Relaxed structures from a DFT study of these cases:
- C on Ga's site with added H near the interface of Al2O3 on GaN(0001)
- C on Ga's site near the interface of Al2O3 on GaN(0001)

They can include metastable forms and reference structures, such as a clean host or a free molecule. Learned potentials proposed many of the starting structures, and made any amorphous part.

A periodic cell (Al52CGa74H5N75O79), relaxed in r2SCAN:
286
Lattice="11.4785 0 0 -0.4415 11.47 0 -0.3313 -0.3754 23.6772" pbc="T T T"
N 7.872 5.498 0.044
N 0.803 10.091 0.036
N 8.752 2.462 0.109
N 2.537 4.007 0.092
N 10.963 4.791 0.121
N 6.549 0.179 0.222
N 0.347 1.696 0.181
N 4.76 6.264 0.162
N 1.696 7.066 0.249
N 6.973 8.555 0.151
N 3.917 9.368 0.184
N 10.056 7.834 0.296
N 9.159 10.889 0.284
Ga 5.169 1.487 0.673
Ga 2.169 2.196 0.701
Ga 7.367 3.74 0.674
Ga 2.557 10.63 0.736
Ga 8.308 0.739 0.842
Ga 10.486 3.015 0.763
Ga 4.323 4.474 0.754
Ga 1.233 5.247 0.796
Ga 9.588 6.007 0.802
Ga 6.564 6.752 0.767
Ga 3.498 7.576 0.807
Ga 0.354 8.362 0.828
Ga 5.681 9.836 0.814
Ga 10.974 11.346 0.78
Ga 8.694 9.084 0.883
N 5.203 1.46 2.662
N 2.127 2.218 2.669
N 10.516 2.989 2.716
N 7.411 3.746 2.675
N 4.323 4.505 2.717
N 1.243 5.276 2.738
N 6.546 6.799 2.727
N 3.459 7.575 2.745
N 2.561 10.64 2.697
N 10.968 11.398 2.721
N 8.298 0.714 2.768
N 9.628 6.03 2.756
N 0.372 8.346 2.766
N 8.737 9.106 2.808
N 5.664 9.874 2.751
Ga 3.449 0.956 3.333
Ga 5.657 3.233 3.334
Ga 6.522 0.203 3.361
Ga 0.37 1.718 3.351
Ga 8.742 2.504 3.367
Ga 2.564 3.991 3.358
Ga 10.96 4.763 3.381
Ga 7.855 5.515 3.357
Ga 4.781 6.287 3.357
Ga 1.698 7.054 3.375
Ga 10.076 7.819 3.381
Ga 6.963 8.582 3.389
Ga 3.886 9.373 3.356
Ga 0.814 10.14 3.375
Ga 9.194 10.911 3.372
N 6.534 0.206 5.312
N 3.446 0.971 5.288
N 0.368 1.725 5.308
N 8.758 2.501 5.326
N 5.665 3.253 5.297
N 2.559 4.008 5.318
N 10.964 4.771 5.338
N 7.87 5.542 5.314
N 4.788 6.31 5.313
N 1.7 7.054 5.319
N 10.084 7.838 5.346
N 6.97 8.607 5.332
N 3.887 9.378 5.305
N 0.81 10.152 5.312
N 9.2 10.924 5.315
Ga 5.203 1.475 5.945
Ga 4.332 4.523 5.931
Ga 9.632 6.036 5.944
Ga 3.463 7.591 5.941
Ga 0.407 8.363 5.915
Ga 8.739 9.146 5.907
Ga -0.071 -0.052 5.973
Ga 8.303 0.713 5.954
Ga 2.124 2.226 5.975
Ga 10.529 2.985 5.982
Ga 7.426 3.765 5.957
Ga 1.246 5.281 5.987
Ga 6.554 6.817 5.957
Ga 5.646 9.896 5.952
Ga 2.575 10.664 5.952
N -0.069 -0.055 7.914
N 8.305 0.709 7.909
N 5.197 1.49 7.889
N 2.117 2.235 7.935
N 10.537 2.988 7.944
N 7.442 3.787 7.911
N 4.329 4.545 7.877
N 9.645 6.075 7.927
N 6.581 6.842 7.911
N 3.462 7.6 7.889
N 0.425 8.371 7.859
N 8.755 9.164 7.861
N 5.654 9.909 7.902
N 2.583 10.674 7.881
N 1.232 5.291 7.963
Ga 10.116 7.901 8.255
Ga 6.523 0.237 8.546
Ga 8.756 2.487 8.538
Ga 5.653 3.269 8.502
Ga 4.797 6.329 8.497
Ga 1.706 7.093 8.542
Ga 6.998 8.653 8.505
Ga 3.875 9.397 8.532
Ga 3.444 0.964 8.592
Ga 0.375 1.692 8.634
Ga 2.586 4.009 8.562
Ga 10.93 4.774 8.599
Ga 7.886 5.565 8.587
Ga 0.839 10.155 8.609
Ga 9.215 10.932 8.566
N 10.253 8.258 10.24
N 5.638 3.286 10.424
N 4.831 6.348 10.419
N 6.495 0.278 10.494
N 3.435 0.98 10.54
N 8.747 2.492 10.48
N 2.608 4.022 10.528
N 1.778 7.019 10.52
N 7.004 8.697 10.45
N 3.868 9.4 10.474
N 0.879 10.148 10.467
N 9.226 10.983 10.524
N 0.378 1.652 10.623
N 10.9 4.694 10.579
N 7.861 5.539 10.562
H 1.163 7.763 10.868
Ga 5.607 9.961 11.05
Ga 7.373 3.718 11.063
Ga 4.391 4.588 11.083
Ga 1.226 5.244 11.066
Ga 6.556 6.882 11.098
C 10.239 7.429 11.061
Ga 3.544 7.62 11.106
Ga 8.265 0.747 11.174
Ga 5.152 1.555 11.174
Ga 2.142 2.24 11.226
Ga 10.505 2.87 11.156
Ga 8.578 9.389 11.24
Ga 2.516 10.641 11.193
Ga -0.416 11.227 11.255
Ga 9.514 5.663 11.558
H 8.277 0.595 12.703
O 4.828 1.965 12.941
O 7.327 3.383 12.89
O 4.783 4.785 12.924
O 1.051 5.061 12.881
O 6.661 7.385 12.851
O 3.926 7.49 12.9
O 9.128 8.886 12.898
O 5.399 9.961 12.878
O 1.833 2.502 13.075
O 10.362 3.03 13.087
O -0.202 10.761 13.083
O 2.605 10.889 13.094
O 8.954 5.968 13.286
O 0.181 7.835 13.54
Al 8.209 7.622 13.746
Al 5.609 3.322 13.762
Al 0.473 3.61 13.839
Al 5.35 8.341 13.826
Al 8.709 2.89 13.927
Al 4.028 6.052 13.949
Al 4.205 10.829 13.916
Al 10.716 9.258 14.02
Al 0.814 6.364 14.063
Al 1.613 -0.224 14.303
Al 2.821 2.469 14.574
O 8.64 1.287 14.733
O 2.45 6.146 14.81
O -0.325 5.15 14.881
O 6.982 8.586 14.887
O 5.501 0.437 15.004
O 4.125 3.634 15.021
O 4.272 9.377 14.967
O 0.376 0.882 15.102
Al 9.285 5.657 15.067
O 5.118 6.834 15.063
O 6.637 2.933 15.237
O 9.47 7.517 15.185
O 9.479 10.201 15.184
O 2.995 0.823 15.26
O 8.957 3.926 15.289
O 0.775 9.812 15.306
Al 10.139 0.473 15.353
O 1.35 3.193 15.421
Al 7.007 1.121 15.576
O 7.483 5.851 15.803
Al 8.005 9.595 15.956
Al 6.505 7.289 16.172
Al 7.425 4.131 16.381
Al 4.473 0.828 16.495
Al 2.415 6.463 16.55
O 7.273 11.059 16.538
Al 0.61 1.938 16.638
Al -0.153 4.976 16.663
Al 4.053 9.128 16.655
Al 4.34 3.953 16.762
O 10.322 1.341 16.872
O 2.553 8.201 16.852
Al 0.991 9.172 16.903
O 9.74 5.764 17.017
O 0.759 6.381 16.961
Al 9.594 7.561 17.065
O 6.142 1.39 17.197
O 7.954 8.273 17.156
O 3.818 2.357 17.304
O 5.908 4.448 17.441
O 5.298 8.019 17.364
O 10.786 8.848 17.428
O 3.951 10.729 17.448
O 3.251 5.208 17.463
O -0.083 3.47 17.552
O 8.494 3.758 17.848
Al 9.589 2.414 18.04
Al 7.158 0.33 18.063
O 1.501 1.365 18.116
O 1.565 9.855 18.506
Al 9.06 5.305 18.732
O 8.492 1.148 18.768
Al 3.308 2.31 18.991
O 9.702 7.196 19.023
Al 5.063 7.657 19.083
Al 10.278 9.274 19.112
Al 1.526 -0.027 19.225
O 5.903 10.757 19.23
Al 5.887 4.615 19.256
Al 4.084 10.637 19.35
O -0.629 10.989 19.318
Al 0.302 3.422 19.424
O 2.122 3.654 19.358
Al 2.922 5.301 19.394
O 3.742 8.797 19.441
O 8.689 10.091 19.365
O 10.562 2.148 19.546
O 10.71 4.922 19.5
O 4.645 5.995 19.471
O 1.679 6.628 19.487
O 3.395 0.595 19.61
Al 9.855 0.459 19.689
O 4.797 3.25 19.71
O 7.534 5.199 19.734
Al 1.94 8.432 19.663
Al -0.187 6.644 19.823
O 6.498 8.066 19.945
Al 7.113 9.656 19.854
O 0.114 8.485 20.087
O 1.577 -0.279 21.15
O 0.539 3.589 21.338
O 3.039 5.117 21.318
O 3.983 10.617 21.325
O 9.315 0.609 21.422
O 6.732 2.069 21.359
O 5.811 4.756 21.539
O 2.038 8.649 21.482
O 3.401 2.272 21.571
Al 5.239 2.922 21.576
O 8.965 3.847 21.589
O 10.797 6.313 21.571
O 7.236 9.746 21.628
Al 3.169 0.448 21.68
Al 7.61 5.125 21.663
O 8.03 6.914 21.737
O 4.832 7.637 21.752
O 10.03 9.255 21.751
Al 0.473 9.589 21.766
Al 8.354 2.121 21.895
Al 2.237 3.627 21.885
Al 10.613 4.513 21.909
Al 6.635 8.059 21.889
Al 4.48 5.888 21.971
Al 3.669 9 22.006
Al 9.639 7.519 22.145
Al 8.757 10.461 22.143
H -0.002 1.308 22.837
H 6.25 -0.22 22.878
H 1.359 6.718 22.906
N 3.103 0.512 23.655
N 5.268 2.868 23.656

A periodic cell (Al52CGa74H5N75O79, charge -1, net moment 1 μB), relaxed in r2SCAN:
286
Lattice="11.4785 0 0 -0.4415 11.47 0 -0.3313 -0.3754 23.6772" pbc="T T T"
N 7.863 5.497 0.031
N 0.793 10.093 0.026
N 8.742 2.458 0.102
N 2.528 4.005 0.084
N 10.955 4.788 0.117
N 6.964 8.555 0.141
N 6.542 0.177 0.223
N 0.339 1.693 0.179
N 4.753 6.264 0.154
N 1.689 7.065 0.239
N 3.91 9.37 0.181
N 10.047 7.834 0.281
N 9.152 10.889 0.275
Ga 5.161 1.486 0.674
Ga 2.161 2.193 0.703
Ga 7.358 3.739 0.673
Ga 2.548 10.63 0.736
Ga 8.301 0.736 0.847
Ga 10.476 3.012 0.763
Ga 4.316 4.473 0.75
Ga 1.225 5.246 0.794
Ga 9.578 6.005 0.796
Ga 6.557 6.752 0.766
Ga 3.489 7.576 0.805
Ga 0.345 8.361 0.819
Ga 5.674 9.833 0.82
Ga 10.965 11.344 0.784
Ga 8.685 9.085 0.877
N 5.193 1.455 2.661
N 2.119 2.212 2.669
N 10.507 2.983 2.713
N 7.401 3.74 2.67
N 4.315 4.501 2.709
N 1.233 5.272 2.732
N 9.616 6.022 2.741
N 6.538 6.798 2.725
N 3.45 7.575 2.74
N 2.552 10.636 2.697
N 10.956 11.391 2.724
N 8.292 0.705 2.772
N 0.361 8.343 2.753
N 8.726 9.104 2.796
N 5.658 9.868 2.756
Ga 3.441 0.95 3.342
Ga 5.647 3.228 3.337
Ga 6.514 0.198 3.369
Ga 0.36 1.712 3.354
Ga 8.733 2.498 3.37
Ga 2.556 3.988 3.357
Ga 10.948 4.76 3.381
Ga 7.846 5.509 3.36
Ga 4.771 6.284 3.356
Ga 1.686 7.052 3.37
Ga 10.06 7.812 3.368
Ga 6.962 8.579 3.403
Ga 3.879 9.37 3.364
Ga 0.804 10.132 3.377
Ga 9.185 10.897 3.389
N 6.528 0.199 5.32
N 3.437 0.959 5.302
N 0.36 1.715 5.312
N 8.749 2.488 5.327
N 5.654 3.243 5.299
N 2.552 4.002 5.315
N 10.952 4.766 5.335
N 7.859 5.534 5.314
N 4.772 6.306 5.31
N 1.685 7.053 5.311
N 10.065 7.821 5.311
N 6.978 8.603 5.346
N 3.882 9.374 5.316
N 0.8 10.136 5.316
N 9.194 10.899 5.338
Ga 4.324 4.519 5.934
Ga 3.444 7.585 5.941
Ga 0.359 8.339 5.904
Ga -0.076 -0.062 5.975
Ga 8.299 0.699 5.964
Ga 5.197 1.467 5.957
Ga 2.116 2.224 5.978
Ga 10.519 2.981 5.981
Ga 7.418 3.757 5.96
Ga 1.236 5.279 5.976
Ga 9.623 6.043 5.961
Ga 6.54 6.811 5.956
Ga 8.76 9.108 5.963
Ga 5.648 9.886 5.964
Ga 2.561 10.65 5.961
N 0.369 8.342 7.824
N -0.057 -0.071 7.934
N 8.307 0.691 7.92
N 5.186 1.477 7.909
N 2.11 2.239 7.944
N 10.533 2.973 7.946
N 7.429 3.771 7.913
N 4.319 4.542 7.881
N 9.629 6.056 7.92
N 6.55 6.838 7.904
N 3.433 7.603 7.895
N 8.794 9.109 7.918
N 5.654 9.899 7.917
N 2.551 10.656 7.916
N 1.225 5.298 7.951
Ga 8.749 2.477 8.548
Ga 5.645 3.267 8.515
Ga 4.771 6.332 8.499
Ga 1.662 7.109 8.516
Ga 10.136 7.828 8.533
Ga 7.012 8.635 8.52
Ga 3.881 9.388 8.539
Ga 0.8 10.078 8.53
Ga 6.525 0.226 8.562
Ga 3.426 0.96 8.59
Ga 0.368 1.689 8.632
Ga 2.571 4.025 8.561
Ga 10.921 4.771 8.581
Ga 7.866 5.564 8.566
Ga 9.213 10.903 8.569
N 5.641 3.3 10.443
N 4.746 6.387 10.428
N 6.501 0.271 10.513
N 8.751 2.48 10.487
N 2.568 4.087 10.532
N 7.877 5.61 10.533
N 1.486 7.287 10.503
N 10.433 7.882 10.488
N 7.084 8.682 10.457
N 3.881 9.408 10.486
N 0.759 9.774 10.479
N 9.248 10.909 10.518
N 3.367 0.936 10.553
N 0.372 1.611 10.636
N 10.888 4.76 10.557
C 0.39 8.335 10.904
Ga 1.177 5.362 11.042
Ga 10.495 2.93 11.149
Ga 7.419 3.773 11.062
Ga 4.375 4.606 11.082
Ga 6.522 6.906 11.079
Ga 3.42 7.654 11.108
Ga 8.905 9.12 11.088
Ga 5.684 9.933 11.063
Ga 8.302 0.69 11.175
Ga 5.146 1.544 11.173
Ga 2.119 2.277 11.221
Ga 2.516 10.586 11.206
Ga 9.636 6.083 11.306
Ga -0.471 11.212 11.281
H 0.393 8.326 11.987
H 8.34 0.621 12.708
O 6.611 7.399 12.847
O 4.81 1.967 12.94
O 7.321 3.4 12.884
O 4.779 4.798 12.923
O 1.058 5.116 12.869
O 3.848 7.497 12.9
O 9.148 8.95 12.914
O 5.362 9.971 12.876
O 1.836 2.542 13.066
O 10.384 3.025 13.08
O 9.052 6.134 13.136
O -0.178 10.716 13.074
O 2.574 10.873 13.086
Al 5.609 3.333 13.745
Al 8.181 7.694 13.686
Al 0.476 3.637 13.818
O 0.221 7.875 13.756
Al 5.306 8.357 13.813
Al 8.725 2.905 13.882
Al 4.011 6.056 13.943
Al 4.186 10.853 13.912
Al 0.835 6.361 14.111
Al 10.644 9.255 14.082
Al 1.595 -0.206 14.312
Al 2.818 2.493 14.563
O 8.629 1.331 14.747
O 2.458 6.116 14.845
O -0.335 5.162 14.87
Al 9.289 5.72 14.94
O 6.954 8.628 14.87
O 5.492 0.453 15.004
O 4.123 3.648 15.015
O 5.09 6.866 15.047
O 4.231 9.399 14.961
O 0.343 0.924 15.057
O 2.987 0.839 15.234
O 6.618 2.958 15.239
O 8.941 3.995 15.206
O 9.445 7.57 15.171
O 9.46 10.234 15.211
Al 10.118 0.504 15.352
O 1.347 3.209 15.41
O 0.771 9.899 15.373
Al 6.991 1.156 15.579
O 7.471 5.891 15.72
Al 7.973 9.62 15.951
Al 6.49 7.314 16.137
Al 7.436 4.181 16.328
Al 4.459 0.837 16.49
O 7.255 11.088 16.538
Al 0.601 1.952 16.618
Al 2.4 6.453 16.576
Al 4.026 9.132 16.647
Al -0.206 4.985 16.655
Al 4.35 3.962 16.753
O 10.32 1.338 16.878
O 2.53 8.197 16.861
Al 0.982 9.191 16.922
O 9.704 5.792 17
O 0.746 6.354 16.98
Al 9.566 7.58 17.046
O 7.927 8.291 17.144
O 6.119 1.407 17.201
O 3.806 2.369 17.292
O 5.282 8.03 17.347
O 5.917 4.484 17.419
O 10.776 8.845 17.43
O 3.933 10.736 17.44
O -0.108 3.473 17.532
O 3.258 5.207 17.475
O 8.494 3.771 17.798
Al 9.584 2.426 18.03
Al 7.141 0.351 18.064
O 1.489 1.364 18.092
O 1.563 9.863 18.52
Al 9.049 5.32 18.711
O 8.48 1.168 18.764
Al 3.303 2.32 18.98
O 9.684 7.212 19.024
Al 5.057 7.665 19.067
Al 10.26 9.269 19.115
Al 1.513 -0.016 19.219
Al 5.884 4.627 19.238
O 5.888 10.769 19.224
O 2.11 3.656 19.345
O 8.673 10.102 19.346
Al 4.067 10.643 19.341
O -0.64 10.988 19.315
Al 0.291 3.434 19.41
Al 2.923 5.3 19.393
O 3.736 8.801 19.43
O 10.556 2.156 19.536
O 10.701 4.934 19.465
O 4.645 6.005 19.468
O 1.68 6.629 19.487
O 3.384 0.606 19.597
Al 9.844 0.466 19.676
O 4.789 3.264 19.691
O 7.533 5.194 19.72
Al 1.936 8.433 19.664
Al -0.196 6.647 19.808
Al 7.1 9.667 19.845
O 6.49 8.074 19.932
O 0.11 8.483 20.081
O 1.567 -0.269 21.143
O 6.725 2.077 21.342
O 0.531 3.603 21.323
O 3.038 5.115 21.309
O 3.97 10.622 21.313
O 9.305 0.611 21.409
O 5.806 4.761 21.527
O 2.033 8.658 21.478
O 3.394 2.278 21.557
Al 5.233 2.928 21.571
O 8.96 3.848 21.579
O 10.783 6.309 21.555
O 7.228 9.751 21.618
Al 3.159 0.454 21.678
Al 7.603 5.125 21.658
O 8.018 6.916 21.723
O 4.823 7.642 21.743
O 10.017 9.258 21.731
Al 0.466 9.595 21.761
Al 8.344 2.122 21.89
Al 2.228 3.629 21.882
Al 10.604 4.513 21.915
Al 6.626 8.063 21.883
Al 4.476 5.892 21.966
Al 3.663 9.007 22.006
Al 9.629 7.519 22.132
Al 8.749 10.466 22.137
H -0.01 1.301 22.834
H 6.245 -0.224 22.878
H 1.354 6.714 22.896
N 3.095 0.512 23.647
N 5.26 2.867 23.644

A periodic cell (Al52CGa74H5N75O79, charge -2), relaxed in r2SCAN:
286
Lattice="11.4785 0 0 -0.4415 11.47 0 -0.3313 -0.3754 23.6772" pbc="T T T"
N 7.851 5.492 0.034
N 0.785 10.088 0.026
N 8.733 2.453 0.1
N 2.521 4.005 0.088
N 10.946 4.786 0.087
N 6.956 8.55 0.144
N 6.531 0.173 0.221
N 0.33 1.688 0.174
N 4.742 6.261 0.152
N 1.679 7.064 0.24
N 3.902 9.365 0.183
N 10.036 7.83 0.287
N 9.141 10.884 0.275
Ga 5.149 1.483 0.669
Ga 2.152 2.193 0.694
Ga 10.469 3.015 0.745
Ga 7.347 3.732 0.665
Ga 4.306 4.471 0.749
Ga 2.537 10.625 0.733
Ga 8.292 0.732 0.839
Ga 1.209 5.245 0.783
Ga 9.573 5.998 0.783
Ga 6.546 6.747 0.761
Ga 3.478 7.571 0.804
Ga 0.335 8.358 0.82
Ga 5.665 9.828 0.816
Ga 10.955 11.337 0.779
Ga 8.677 9.079 0.876
N 5.177 1.451 2.657
N 2.105 2.212 2.662
N 10.494 2.98 2.698
N 7.385 3.734 2.663
N 4.299 4.499 2.708
N 1.218 5.272 2.725
N 9.603 6.018 2.733
N 6.521 6.794 2.718
N 3.431 7.57 2.74
N 2.534 10.632 2.696
N 10.945 11.383 2.72
N 8.278 0.699 2.763
N 0.348 8.339 2.752
N 8.714 9.097 2.794
N 5.644 9.864 2.75
Ga 3.423 0.947 3.335
Ga 0.345 1.707 3.343
Ga 5.631 3.226 3.333
Ga 7.831 5.506 3.35
Ga 6.5 0.195 3.362
Ga 8.719 2.493 3.357
Ga 2.539 3.988 3.355
Ga 10.935 4.756 3.375
Ga 4.756 6.282 3.355
Ga 1.666 7.051 3.383
Ga 10.051 7.807 3.373
Ga 6.949 8.574 3.398
Ga 3.863 9.366 3.359
Ga 0.788 10.122 3.388
Ga 9.171 10.891 3.383
N 6.508 0.198 5.306
N 3.415 0.958 5.288
N 0.341 1.709 5.294
N 8.728 2.482 5.308
N 5.63 3.243 5.291
N 2.531 4.002 5.31
N 10.935 4.757 5.319
N 7.833 5.528 5.294
N 4.752 6.305 5.301
N 1.658 7.056 5.323
N 10.052 7.816 5.312
N 6.958 8.597 5.332
N 3.863 9.375 5.302
N 0.778 10.124 5.325
N 9.177 10.894 5.322
Ga 5.176 1.465 5.948
Ga 4.301 4.523 5.937
Ga 3.425 7.587 5.945
Ga 11.38 -0.065 5.975
Ga 8.283 0.692 5.954
Ga 2.093 2.222 5.971
Ga 10.498 2.972 5.966
Ga 7.398 3.752 5.952
Ga 1.211 5.279 5.994
Ga 9.599 6.032 5.952
Ga 6.522 6.808 5.957
Ga 0.331 8.333 5.971
Ga 8.741 9.101 5.966
Ga 5.633 9.882 5.954
Ga 2.543 10.649 5.958
N -0.086 -0.063 7.919
N 8.287 0.679 7.897
N 5.163 1.478 7.889
N 2.084 2.23 7.926
N 10.499 2.949 7.912
N 7.401 3.753 7.892
N 4.295 4.552 7.88
N 1.194 5.29 7.946
N 9.589 6.021 7.876
N 6.533 6.832 7.894
N 3.432 7.617 7.877
N 0.325 8.346 7.899
N 8.76 9.11 7.894
N 5.64 9.905 7.891
N 2.54 10.664 7.898
Ga 6.506 0.228 8.545
Ga 8.721 2.46 8.539
Ga 5.618 3.267 8.507
Ga 4.755 6.349 8.515
Ga 6.99 8.634 8.526
Ga 3.871 9.399 8.527
Ga 0.784 10.111 8.545
Ga 3.407 0.966 8.589
Ga 0.338 1.694 8.629
Ga 2.545 4.017 8.557
Ga 10.871 4.751 8.558
Ga 7.838 5.545 8.572
Ga 1.666 7.12 8.595
Ga 10.054 7.785 8.612
Ga 9.192 10.883 8.571
N 5.594 3.299 10.422
N 4.77 6.396 10.441
N 6.483 0.297 10.486
N 3.387 0.974 10.541
N 8.681 2.419 10.468
N 2.57 3.981 10.517
N 10.711 4.626 10.502
N 7.782 5.517 10.519
N 9.99 7.702 10.475
N 6.998 8.695 10.45
N 3.911 9.493 10.461
N 0.847 10.172 10.486
N 9.224 10.886 10.515
N 0.338 1.66 10.625
C 1.483 6.846 10.572
H 0.614 9.237 10.832
Ga 1.011 5.036 11.001
Ga 7.367 3.723 11.055
Ga 4.343 4.616 11.076
Ga 6.558 6.891 11.102
Ga 8.857 9.066 11.085
Ga 5.701 9.979 11.056
Ga 8.274 0.653 11.172
Ga 5.136 1.566 11.161
Ga 10.401 2.872 11.167
Ga 3.7 7.795 11.24
Ga 2.566 10.668 11.222
Ga -0.074 -0.158 11.281
Ga 2.109 2.241 11.26
Ga 9.541 6.044 11.255
N 1.899 7.418 11.663
H 8.319 0.586 12.705
O 0.958 5.093 12.842
O 4.811 1.96 12.933
O 7.308 3.335 12.877
O 4.852 4.799 12.896
O 6.743 7.412 12.863
O 9.143 9.017 12.938
O 5.447 10.012 12.881
O 4.165 7.539 12.976
O 1.814 2.558 13.094
O 10.357 2.987 13.083
O 9.073 6.083 13.121
O -0.168 10.84 13.076
O 2.629 10.902 13.102
Al 1.282 6.762 13.409
Al 5.617 3.311 13.743
Al 8.304 7.669 13.699
O 0.203 7.989 13.76
Al 8.718 2.877 13.876
Al 0.415 3.74 13.897
Al 5.482 8.402 13.865
Al 4.243 10.849 13.91
Al 4.19 6.068 13.968
Al 10.656 9.358 13.975
Al 1.638 -0.13 14.331
Al 2.801 2.552 14.581
O 2.53 6.237 14.647
O 8.631 1.315 14.762
O -0.411 5.002 14.917
Al 9.367 5.648 14.894
O 7.029 8.638 14.91
O 5.506 0.461 15.014
O 4.117 3.717 14.988
O 4.329 9.409 14.971
O 0.362 0.975 15.086
O 5.191 6.849 15.141
O 3.003 0.902 15.245
O 8.845 3.97 15.196
O 9.454 7.486 15.172
O 9.523 10.25 15.229
O 6.566 2.946 15.268
Al 10.147 0.527 15.366
O 0.875 9.993 15.403
O 1.38 3.249 15.471
Al 6.999 1.16 15.6
O 7.514 5.892 15.855
Al 8.038 9.64 15.973
Al 6.57 7.332 16.203
Al 7.425 4.176 16.35
Al 2.381 6.461 16.409
Al 4.466 0.851 16.485
Al 0.619 1.984 16.641
Al -0.153 4.977 16.635
Al 4.06 9.131 16.641
O 7.284 11.09 16.558
Al 4.353 3.992 16.731
O 2.564 8.191 16.813
O 10.337 1.344 16.905
Al 1.021 9.187 16.896
O 0.797 6.327 17.009
Al 9.619 7.541 16.998
O 9.767 5.77 17.084
O 6.124 1.392 17.224
O 8.01 8.322 17.174
O 3.822 2.395 17.278
O 5.909 4.459 17.444
O 3.261 5.256 17.398
O 5.339 8.083 17.383
O 10.823 8.808 17.417
O 3.935 10.74 17.439
O -0.109 3.483 17.582
O 8.491 3.756 17.826
Al 7.154 0.344 18.079
O 1.52 1.391 18.128
Al 9.595 2.428 18.053
O 1.588 9.854 18.519
Al 9.056 5.308 18.721
O 8.489 1.161 18.787
Al 3.278 2.315 18.95
O 9.707 7.234 19.081
Al 5.058 7.661 19.071
Al 10.259 9.231 19.089
Al 1.517 -0.03 19.213
Al 5.876 4.612 19.24
O 5.895 10.755 19.232
O 2.117 3.682 19.325
Al 2.904 5.327 19.327
Al 4.071 10.64 19.329
O -0.634 10.97 19.279
Al 0.298 3.427 19.422
O 3.741 8.796 19.45
O 8.685 10.092 19.379
O 4.633 5.999 19.456
O 1.667 6.64 19.513
O 3.394 0.605 19.608
O 10.569 2.139 19.562
O 10.674 4.912 19.582
Al 9.859 0.448 19.679
O 4.786 3.245 19.703
O 7.525 5.194 19.73
Al 1.937 8.437 19.669
Al -0.191 6.655 19.835
Al 7.106 9.648 19.843
O 6.491 8.056 19.949
O 0.119 8.51 20.103
O 1.56 -0.273 21.14
O 0.545 3.577 21.333
O 3.028 5.119 21.304
O 3.973 10.622 21.324
O 9.309 0.604 21.417
O 6.714 2.062 21.357
O 5.796 4.755 21.532
O 2.035 8.657 21.489
O 3.388 2.274 21.574
Al 5.221 2.92 21.555
O 8.945 3.839 21.585
O 10.813 6.333 21.592
O 7.219 9.742 21.623
Al 3.156 0.451 21.664
Al 7.594 5.118 21.652
O 8.018 6.907 21.737
Al 0.459 9.586 21.749
O 4.821 7.635 21.752
O 10.013 9.256 21.755
Al 8.34 2.114 21.884
Al 2.235 3.634 21.88
Al 10.603 4.518 21.852
Al 6.623 8.054 21.883
Al 4.462 5.886 21.958
Al 3.664 9.005 22.003
Al 9.627 7.52 22.135
Al 8.741 10.458 22.133
H -0.015 1.295 22.83
H 6.231 -0.227 22.876
H 1.339 6.716 22.897
N 3.084 0.507 23.648
N 5.25 2.862 23.649
